Calculated properties

* monoclinic HgZn4S2Te3 (No. 8): hybrid DFT (HSE06) enthalpy of formation -0.60 eV per atom
* rhombohedral Hg5Mg3S8 (No. 160), under an applied pressure of 1 GPa: DFT (PBEsol) m_e* 0.06 m_0
* Mg2Hg3ZnS6 (P3m1): DFT (r2SCAN) m_e* 0.13 m_0
* Cs2LiNF6 (Fm-3m): r2SCANh calculated direct band gap 4.090 eV
* cubic krypton (No. 225), under an applied pressure of 6 GPa: DFT (r2SCAN) calculated direct band gap 8.547 eV [expt.: Kr (solid, Fm-3m) at ambient pressure: band gap = 11.7 eV (20 K, optical absorption)]
* tetragonal Ba5Sb2OSe (No. 123): hybrid DFT (HSE06) enthalpy of formation -1.78 eV per atom
* Mg2GeS4 (P-3m1), on the lattice of Mg2SiS4: MACE-MPA-0 (machine-learned potential) bulk modulus K 63 GPa
* orthorhombic Pd2Ir5W (No. 69): MACE-MPA-0 (machine-learned potential) bulk modulus K 306 GPa
* TlGaF6 (R-3), +1.5% biaxial strain in the (0001) plane: DFT (r2SCAN) elastic strain energy -0.011 meV per atom, half-trace of the in-plane stress tensor (compression negative) 0.477 GPa
* InVO4 (Cmcm), +3% biaxial strain in the (001) plane: DFT (PBEsol) hole effective mass m_h* harmonically averaged over directions 1.973 m_0, elastic strain energy 13.09 meV per atom, half-trace of the in-plane stress tensor (compression negative) 5.112 GPa
* Cu2MnSiSSe3 (Cm), on the lattice of Cu2CdSiSSe3: TPSS largest local spin magnetic moment μ_spin 4.306 Bohr magnetons
* Pb2Bi2Se5 (P-3m1), on the lattice of Pb2Bi2S5: rev-vdW-DF2 average DOS within approximately ±0.4 eV of the Fermi level 0.374 states/eV per atom